Relaxed structures from a DFT study of Ga on As's site next to S on As's site in GaAs (F-43m)

They can include metastable forms, forms that only their symmetry keeps from distorting, and reference structures, such as a clean host or a free molecule. Many lattices were held, and may come from another functional. Learned potentials proposed many of the starting structures, and made any amorphous part.

A supercell with the defect (106 As, 109 Ga and 1 S atoms, charge +1, net moment 2 μB), relaxed in HSE06:
216
Lattice="0 0 -17.0037 17.0042 0 0 0 -17.0043 0" pbc="T T T"
Ga 16.983 -16.981 -17.002
Ga 8.505 -14.17 -17.001
Ga 5.674 -11.35 -16.997
Ga 11.345 -11.344 -17.001
Ga 8.539 -8.52 -16.999
Ga 5.638 -5.677 -16.994
Ga 11.338 -5.67 -17.002
Ga 8.482 -2.861 -17.001
Ga 11.33 -0.007 -17.002
As 1.419 -15.586 -15.588
As 7.088 -15.587 -15.586
As 12.752 -15.59 -15.588
As 4.254 -12.761 -15.586
As 9.917 -12.751 -15.585
As 15.595 -12.748 -15.588
As 1.427 -9.912 -15.57
As 7.084 -9.916 -15.593
As 12.759 -9.923 -15.585
As 9.936 -7.092 -15.578
As 15.584 -7.084 -15.587
As 1.442 -4.266 -15.613
As 7.096 -4.303 -15.554
As 12.753 -4.251 -15.588
As 4.267 -1.413 -15.587
As 9.907 -1.431 -15.591
As 15.595 -1.426 -15.589
S 4.255 -7.147 -15.524
Ga 2.833 -16.999 -14.167
Ga 0 -14.171 -14.171
Ga 5.674 -14.175 -14.168
Ga 11.336 -14.172 -14.168
Ga 2.838 -11.352 -14.168
Ga 8.502 -11.336 -14.159
Ga 14.173 -11.339 -14.169
Ga 11.349 -8.508 -14.164
Ga 16.992 -8.502 -14.17
Ga 2.831 -5.666 -14.154
Ga 8.539 -5.672 -14.151
Ga 14.166 -5.668 -14.169
Ga 0.009 -2.838 -14.166
Ga 5.69 -2.844 -14.182
Ga 11.334 -2.836 -14.172
Ga 8.504 -0.004 -14.171
Ga 14.172 -0.003 -14.17
Ga 5.69 -8.542 -14.13
As 4.257 -15.588 -12.751
As 9.919 -15.59 -12.754
As 15.588 -15.588 -12.756
As 1.413 -12.756 -12.751
As 7.09 -12.758 -12.75
As 12.754 -12.754 -12.753
As 9.923 -9.921 -12.751
As 15.588 -9.921 -12.751
As 1.427 -7.103 -12.761
As 7.085 -7.079 -12.755
As 4.273 -4.265 -12.765
As 15.591 -4.256 -12.757
As 1.422 -1.42 -12.756
As 7.086 -1.419 -12.754
As 12.752 -1.418 -12.758
As 4.239 -9.926 -12.746
As 12.76 -7.089 -12.748
As 9.936 -4.251 -12.737
Ga 2.834 -14.17 -11.337
Ga 8.507 -14.175 -11.333
Ga 14.17 -14.171 -11.336
Ga 0 -11.338 -11.335
Ga 5.679 -11.339 -11.333
Ga 11.339 -11.34 -11.332
Ga 2.838 -8.504 -11.32
Ga 8.502 -8.513 -11.335
Ga 14.173 -8.503 -11.333
Ga 0.007 -5.663 -11.34
Ga 5.674 -5.674 -11.322
Ga 11.346 -5.671 -11.328
Ga 2.833 -2.846 -11.345
Ga 8.506 -2.835 -11.336
Ga 14.168 -2.831 -11.339
Ga 5.671 -0.004 -11.336
Ga 11.337 -0.001 -11.336
Ga 17.002 0.001 -11.338
As 1.417 -15.584 -9.925
As 7.084 -15.588 -9.92
As 12.753 -15.587 -9.92
As 9.92 -12.754 -9.917
As 15.587 -12.753 -9.919
As 4.251 -12.748 -9.926
As 1.417 -9.921 -9.918
As 7.087 -9.922 -9.916
As 12.754 -9.918 -9.918
As 4.254 -7.086 -9.912
As 9.918 -7.087 -9.922
As 15.594 -7.084 -9.925
As 1.419 -4.252 -9.921
As 7.088 -4.251 -9.918
As 12.756 -4.251 -9.916
As 4.251 -1.426 -9.929
As 9.92 -1.418 -9.92
As 15.584 -1.415 -9.925
Ga -0.001 -14.169 -8.503
Ga 5.671 -14.163 -8.509
Ga 11.337 -14.171 -8.501
Ga 2.834 -11.336 -8.502
Ga 8.506 -11.339 -8.497
Ga 14.17 -11.336 -8.501
Ga 0 -8.502 -8.501
Ga 5.673 -8.503 -8.497
Ga 11.336 -8.504 -8.5
Ga 2.835 -5.666 -8.5
Ga 8.505 -5.67 -8.502
Ga 14.168 -5.669 -8.507
Ga 5.668 -2.834 -8.504
Ga 11.335 -2.832 -8.501
Ga 17 -2.831 -8.51
Ga 2.833 0.001 -8.513
Ga 8.504 0 -8.502
Ga 14.168 0.002 -8.503
As 4.246 -15.572 -7.1
As 9.919 -15.586 -7.084
As 15.583 -15.583 -7.088
As 7.085 -12.753 -7.083
As 12.752 -12.75 -7.087
As 1.416 -12.749 -7.087
As 4.255 -9.92 -7.085
As 9.92 -9.918 -7.081
As 15.587 -9.917 -7.083
As 1.419 -7.082 -7.084
As 7.087 -7.084 -7.084
As 12.752 -7.084 -7.082
As 9.917 -4.253 -7.083
As 4.25 -4.247 -7.089
As 15.575 -4.245 -7.099
As 1.41 -1.409 -7.097
As 7.082 -1.418 -7.085
As 12.75 -1.415 -7.087
Ga 5.67 -16.983 -5.689
Ga 17.001 -16.999 -5.673
Ga 2.834 -14.16 -5.669
Ga 8.504 -14.17 -5.667
Ga 14.168 -14.168 -5.67
Ga -0.002 -11.334 -5.669
Ga 5.671 -11.335 -5.664
Ga 11.338 -11.335 -5.667
Ga 2.833 -8.505 -5.673
Ga 8.504 -8.5 -5.663
Ga 14.172 -8.502 -5.664
Ga 5.673 -5.662 -5.674
Ga 11.33 -5.67 -5.66
Ga 16.982 -5.67 -5.692
Ga 2.829 -2.821 -5.687
Ga 8.499 -2.832 -5.665
Ga 14.163 -2.832 -5.671
Ga 11.333 0.001 -5.669
As 1.409 -15.573 -4.26
As 7.083 -15.587 -4.25
As 12.748 -15.585 -4.254
As 9.917 -12.751 -4.25
As 15.584 -12.746 -4.253
As 4.264 -7.086 -4.253
As 12.751 -4.251 -4.251
As 1.381 -4.231 -4.287
As 4.236 -1.382 -4.281
As 15.577 -1.408 -4.26
As 4.251 -12.745 -4.244
As 1.422 -9.916 -4.247
As 7.086 -9.918 -4.249
As 12.752 -9.911 -4.25
As 9.904 -7.08 -4.237
As 15.596 -7.082 -4.242
As 7.07 -4.251 -4.238
As 9.917 -1.419 -4.249
Ga 2.792 -5.655 -2.913
Ga 5.621 -2.802 -2.865
Ga 2.829 -16.984 -2.847
Ga 14.163 -17.001 -2.836
Ga 5.668 -14.168 -2.834
Ga 11.335 -14.17 -2.836
Ga 17 -14.162 -2.837
Ga 2.834 -11.326 -2.822
Ga 8.505 -11.335 -2.833
Ga 14.168 -11.334 -2.837
Ga 0.009 -8.507 -2.829
Ga 5.69 -8.489 -2.824
Ga 11.333 -8.5 -2.832
Ga 8.481 -5.671 -2.807
Ga 14.167 -5.668 -2.834
Ga 11.333 -2.837 -2.831
Ga 16.988 -2.825 -2.843
Ga 8.499 -0.003 -2.836
As 4.251 -15.586 -1.419
As 9.918 -15.588 -1.416
As 15.576 -15.573 -1.423
As 1.419 -12.751 -1.416
As 7.088 -12.754 -1.417
As 12.757 -12.754 -1.416
As 4.274 -9.906 -1.401
As 9.936 -9.935 -1.416
As 15.589 -9.916 -1.413
As 1.442 -7.06 -1.402
As 7.097 -7.117 -1.366
As 12.753 -7.085 -1.417
Ga 4.25 -4.299 -1.369
As 9.916 -4.255 -1.412
As 15.585 -4.248 -1.42
As 1.385 -1.38 -1.438
As 7.072 -1.43 -1.417
As 12.751 -1.417 -1.417
Ga 5.674 -16.998 -0.006
Ga 2.835 -14.172 -0.002
Ga 14.168 -14.165 0.001
Ga 0.007 -11.332 -0.005
Ga 2.831 -8.518 -0.002
Ga 14.166 -8.502 0
Ga 16.99 -5.666 -0.002
Ga 2.792 -2.755 -0.013
Ga 14.167 -2.834 0

A supercell with the defect (106 As, 109 Ga and 1 S atoms, charge +1), relaxed in HSE06:
216
Lattice="0 0 -17.0037 17.0042 0 0 0 -17.0043 0" pbc="T T T"
Ga 11.325 -16.998 -17.001
Ga 5.671 -11.354 -16.998
Ga 0.017 -11.333 -17.001
Ga 2.856 -8.524 -16.977
Ga 8.52 -8.505 -17.001
Ga 14.166 -8.5 -17
Ga 11.332 -5.66 -16.998
Ga 14.139 -2.79 -16.975
As 1.415 -15.596 -15.59
As 7.081 -15.592 -15.591
As 12.739 -15.571 -15.589
As 4.252 -12.766 -15.587
As 9.915 -12.745 -15.587
As 15.6 -12.746 -15.585
As 1.436 -9.913 -15.56
As 7.091 -9.927 -15.6
As 12.759 -9.915 -15.572
S 4.317 -7.142 -15.585
As 9.925 -7.085 -15.583
As 7.067 -4.265 -15.567
As 12.743 -4.244 -15.582
As 4.222 -1.45 -15.624
As 9.908 -1.422 -15.587
As 15.563 -1.394 -15.571
As 15.588 -7.074 -15.518
Ga 1.565 -4.147 -15.51
Ga 14.15 -16.986 -14.168
Ga 0.003 -14.18 -14.171
Ga 5.663 -14.19 -14.168
Ga 11.327 -14.164 -14.167
Ga 2.846 -11.359 -14.159
Ga 8.5 -11.344 -14.159
Ga 14.176 -11.343 -14.164
Ga 11.331 -8.506 -14.161
Ga 2.805 -5.709 -14.199
Ga 8.511 -5.67 -14.167
Ga 16.923 -2.932 -14.223
Ga 5.632 -2.837 -14.171
Ga 11.327 -2.826 -14.161
Ga 2.819 -0.038 -14.186
Ga 8.493 -0.004 -14.17
Ga 0.03 -8.512 -14.125
Ga 5.708 -8.541 -14.15
Ga 14.135 -5.639 -14.126
As 4.237 -15.615 -12.766
As 9.912 -15.589 -12.756
As 15.586 -15.588 -12.753
As 1.414 -12.761 -12.751
As 7.08 -12.765 -12.755
As 12.753 -12.754 -12.751
As 4.244 -9.914 -12.754
As 7.079 -7.075 -12.755
As 4.259 -4.298 -12.758
As 1.384 -1.468 -12.798
As 7.071 -1.426 -12.763
As 9.917 -9.926 -12.749
As 15.586 -9.923 -12.747
As 1.459 -7.128 -12.718
As 12.74 -7.096 -12.742
As 9.912 -4.25 -12.749
As 15.541 -4.248 -12.702
As 12.746 -1.41 -12.748
Ga 2.821 -2.854 -11.369
Ga 0.001 -0.023 -11.354
Ga 11.33 -17.002 -11.335
Ga 2.835 -14.186 -11.342
Ga 8.501 -14.175 -11.334
Ga 14.171 -14.172 -11.333
Ga 0.003 -11.342 -11.331
Ga 5.677 -11.341 -11.339
Ga 11.339 -11.34 -11.33
Ga 2.841 -8.528 -11.289
Ga 8.497 -8.513 -11.337
Ga 14.172 -8.502 -11.327
Ga 0.009 -5.669 -11.344
Ga 5.672 -5.667 -11.312
Ga 11.328 -5.668 -11.327
Ga 8.493 -2.833 -11.337
Ga 14.138 -2.829 -11.303
Ga 5.661 -0.008 -11.342
As 1.413 -15.596 -9.93
As 7.079 -15.591 -9.927
As 12.751 -15.586 -9.919
As 4.25 -12.757 -9.931
As 9.919 -12.755 -9.918
As 15.586 -12.753 -9.917
As 1.417 -9.942 -9.9
As 7.084 -9.925 -9.917
As 12.754 -9.919 -9.915
As 4.26 -7.093 -9.902
As 9.912 -7.089 -9.919
As 15.595 -7.085 -9.923
As 1.418 -4.253 -9.922
As 7.095 -4.254 -9.909
As 12.734 -4.255 -9.897
As 4.238 -1.433 -9.941
As 9.914 -1.418 -9.923
As 15.582 -1.415 -9.917
Ga 8.5 -17.002 -8.506
Ga 14.17 -16.998 -8.502
Ga -0.001 -14.172 -8.505
Ga 5.67 -14.171 -8.508
Ga 11.337 -14.17 -8.5
Ga 2.839 -11.35 -8.497
Ga 8.506 -11.339 -8.5
Ga 14.171 -11.335 -8.496
Ga 0.001 -8.504 -8.5
Ga 5.675 -8.508 -8.493
Ga 11.337 -8.503 -8.499
Ga 2.834 -5.667 -8.504
Ga 8.507 -5.67 -8.496
Ga 14.173 -5.669 -8.503
Ga 0.001 -2.833 -8.507
Ga 5.665 -2.833 -8.512
Ga 11.326 -2.83 -8.497
Ga 2.835 -0.005 -8.514
As 4.25 -15.586 -7.092
As 9.919 -15.585 -7.086
As 15.584 -15.579 -7.085
As 7.085 -12.754 -7.086
As 1.416 -12.75 -7.083
As 12.754 -12.75 -7.081
As 4.254 -9.927 -7.085
As 9.922 -9.919 -7.082
As 15.589 -9.916 -7.077
As 1.419 -7.084 -7.086
As 7.091 -7.088 -7.082
As 12.757 -7.085 -7.08
As 4.253 -4.25 -7.094
As 9.922 -4.253 -7.084
As 15.587 -4.249 -7.088
As 1.417 -1.415 -7.09
As 7.082 -1.417 -7.093
As 12.749 -1.41 -7.09
Ga 0.002 -16.995 -5.677
Ga 5.672 -17.002 -5.676
Ga 11.338 -16.998 -5.669
Ga 2.837 -14.159 -5.675
Ga 8.505 -14.169 -5.669
Ga 14.172 -14.163 -5.665
Ga -0.001 -11.33 -5.66
Ga 5.672 -11.339 -5.667
Ga 11.341 -11.333 -5.666
Ga 2.839 -8.503 -5.68
Ga 8.509 -8.501 -5.665
Ga 14.176 -8.499 -5.66
Ga 0.005 -5.661 -5.677
Ga 5.675 -5.664 -5.679
Ga 11.336 -5.668 -5.667
Ga 2.845 -2.823 -5.679
Ga 8.512 -2.828 -5.684
Ga 14.169 -2.826 -5.679
As 1.417 -15.565 -4.271
As 7.085 -15.584 -4.254
As 12.754 -15.578 -4.251
As 9.924 -12.749 -4.251
As 7.091 -9.921 -4.252
As 4.257 -7.092 -4.267
As 7.112 -4.254 -4.275
As 1.42 -4.241 -4.264
As 12.748 -4.238 -4.255
As 4.261 -1.414 -4.255
As 9.916 -1.409 -4.258
As 15.579 -1.404 -4.264
As 4.253 -12.746 -4.246
As 15.592 -12.745 -4.244
As 1.43 -9.905 -4.239
As 12.759 -9.911 -4.245
As 9.922 -7.085 -4.242
As 15.605 -7.071 -4.236
Ga 2.84 -16.973 -2.868
Ga 14.153 -5.665 -2.851
Ga 2.872 -5.634 -2.873
Ga 0.029 -2.791 -2.865
Ga 5.715 -2.831 -2.867
Ga 8.506 -16.996 -2.837
Ga 14.17 -16.995 -2.834
Ga 0.001 -14.169 -2.834
Ga 5.671 -14.17 -2.834
Ga 11.342 -14.162 -2.833
Ga 2.834 -11.333 -2.822
Ga 8.509 -11.335 -2.834
Ga 14.176 -11.328 -2.83
Ga 0.01 -8.493 -2.818
Ga 5.675 -8.501 -2.849
Ga 11.343 -8.499 -2.831
Ga 8.503 -5.661 -2.833
Ga 11.326 -2.824 -2.836
As 4.295 -4.247 -1.463
As 1.432 -1.373 -1.464
As 4.254 -15.586 -1.421
As 9.92 -15.577 -1.42
As 15.588 -15.585 -1.416
As 1.421 -12.753 -1.413
As 7.089 -12.752 -1.419
As 12.762 -12.745 -1.413
As 4.271 -9.908 -1.406
As 9.93 -9.919 -1.418
As 15.601 -9.905 -1.402
As 7.085 -7.102 -1.413
As 12.76 -7.072 -1.406
As 1.486 -7.033 -1.377
As 9.917 -4.249 -1.416
As 15.563 -4.176 -1.441
As 7.09 -1.412 -1.422
As 12.739 -1.403 -1.424
Ga 16.789 -5.797 -0.167
Ga 2.794 -2.877 -0.106
Ga 2.833 -14.183 0.001
Ga 8.502 -14.169 0
Ga 14.175 -14.167 0.001
Ga 11.344 -11.333 0
Ga 5.694 -5.653 -0.027
Ga 8.489 -2.84 -0.004
Ga 5.659 -0.012 -0.001
Ga 17.002 -0.01 -0.002
